First-principles data

DD-PBE0 on HSE06 geometries gives a Te-on-O substitution in c-indium(III) oxide (charge +1, spin 1/2, about C1 symmetry, nucleus: In with 6 O at 2.16 to 2.21 Å, 5.2 Å from the atom with the most spin) (remark: this charge is never the stable one) a ¹¹⁵In nuclear quadrupole coupling constant of 150 MHz and a N↑ − N↓ in the atom's Voronoi cell of 0.003 electrons.
HSE06 hybrid DFT predicts that a defect pair of a N-on-O substitution and a N-on-O substitution in InGaZnO<sub>4</sub> (IGZO) [P2/m, no. 10] (Ga and Zn ordered in rows, charge -1, spin 1/2, on the O site with 2 Ga and 2 Zn at a mean 2.03 Å and the O site with 2 Ga and 2 Zn at a mean 2.03 Å, about C1 symmetry, nucleus: In with 6 O at 2.15 to 2.22 Å, 3.23 Å from the atom with the most spin) has a ¹¹⁵In nuclear quadrupole coupling constant of 153 MHz, an asymmetry parameter η of 0.78, a N↑ − N↓ in the atom's Voronoi cell of -0.001 electrons, a net s-electron spin within the atom's projector augmented-wave sphere of -0.001 electrons and a local p-channel spin population (PAW-sphere projection) of -0.001 electrons.